First-principles data

With r2SCAN+rVV10//rev-vdW-DF2, we obtain for CoH(PF₃)₄ adsorbed on the Si-terminated CoSi₂(111) surface precovered with 16.1 Si atoms/nm² (1.49 nm² cell) (remark: the same calculation in rev-vdW-DF2 missed its lab check on clean surfaces) an adsorption energy E_ads (negative = bound) of -0.57 eV and an adsorption energy difference from the bare surface (positive if weaker) of 0.04 eV. With DFT (r2SCAN), we obtain for a self-supporting film (orientation (110), thickness 3.11 nm) of Al₂Cu [I4/mcm] (29 atomic layers, both faces Al-terminated and cut 1.35 Å above the next Al layer, with 4.9 F atoms/nm² adsorbed in an ordered layer on the top face, 300 K, current along [001]) (remark: not checked against measurements) a width-normalized ballistic conductance of 27.1 G₀/nm, a ballistic conductance per unit cross-sectional area of 0.675 ×10¹⁵ S/m², a ballistic conductance per unit area relative to bulk of 0.605, a conductivity relative to bulk at the same constant relaxation time of 0.458 and a ballistic conductance relative to the clean film along the same crystal direction of 0.766. Calculations on an extra Be atom in amorphous Ru50Ti50 (relaxed from the largest voids, mean over sites) with RPBE on r2SCAN geometries (remark: the same calculation in r2SCAN missed its lab check; a learned potential made the glass; the glass settled further at some sites; single hops understate the barrier to diffusion) yield a migration barrier of the lowest-energy single hop, relative to its starting site of 0.77 eV. Calculations on randomly distributed substitutional S on Ir sites in Ir [Fm3̄m] (12.0 per 100 lattice sites, atoms at rest, averaged over directions) with r2SCAN + Kubo-Greenwood on PBEsol geometries (remark: many defects may have changed form on relaxing; not fully relaxed) yield a residual resistivity ρ_0 of 56.3 μΩ-cm and a specific residual resistivity of the defects ρ_0/c of 4.7 μΩ cm per % of sites. Calculations on a Pd-for-Mg substitution (Pd_Mg) in periclase (MgO) (neutral, 2 unpaired electrons, 1e20 defects/cm³) with PBEsol (partly with r2SCAN force constants) + T-matrix and Boltzmann transport (remark: the same calculation in r2SCAN missed its lab check; leaves out scattering by the defect's spin or reorientation) yield a mode-averaged phonon-defect scattering rate at 2 THz with only the interatomic force constants (IFCs) perturbed of 0.15 ns⁻¹, a mode-averaged phonon-defect scattering rate at 3 THz with only the interatomic force constants (IFCs) perturbed of 0.75 ns⁻¹, a mode-averaged phonon-defect scattering rate at 4 THz with only the interatomic force constants (IFCs) perturbed of 2.3 ns⁻¹, a mode-averaged phonon-defect scattering rate at 6 THz with only the interatomic force constants (IFCs) perturbed of 11 ns⁻¹, a mode-averaged phonon-defect scattering rate at 8 THz with only the interatomic force constants (IFCs) perturbed of 39 ns⁻¹ and a mode-averaged phonon-defect scattering rate at 12 THz with only the interatomic force constants (IFCs) perturbed of 96 ns⁻¹. Calculations on a PbZr₀.₅Ti₀.₅O₃(001) thin-film capacitor (polar tetragonal P4mm phase) with O-terminated RuO₂(101) electrodes at zero bias (short circuit) (11 cation planes thick, ending in (Zr,Ti)O2, ordered alloy, rutile RuO2 strained to fit the film, abrupt single-domain model) with PBEsol with a finer k-mesh on r2SCAN+rVV10 geometries (remark: the same calculation in r2SCAN+rVV10 missed its lab check; the electrode is strained by up to 5.5%; an electrode reconstructed; sensitive to spin; includes any change in the interface's bonding) yield a change in electron barrier height on polarisation reversal (pointing away from the electrode minus towards it) of 1.04 eV. Calculations on Zn on Hf's site in amorphous Hf41Si11N48 (mean over sites) with RPBE on r2SCAN geometries (remark: not checked against measurements; a learned potential made the glass; some hops differ from the host atom's; only 2 sites gave a value; sites were chosen for an easy hop of the host's atom) yield a defect-pair binding energy with a neighbouring V_Hf (positive: attractive, negative: repulsive) of -0.56 eV and a relative activation energy for vacancy hopping vs Hf (barrier difference less binding) of -1.16 eV. With hybrid DFT (HSE06), we obtain for P on O's site in wurtzite ZnO [P63mc] (net spin 0 μB at charge +5 and 1 μB at charge +4, in a metastable form at charge +5) (remark: it has rearranged away from the named sites; the same atoms are lower as another defect; one charge is never the lowest (negative U); an unsure charge correction) a configuration coordinate displacement ΔQ for the +5/+4 transition of 5.94 amu^½ Å and a maximum atomic displacement between charge states +5 and +4 of 0.47 Å.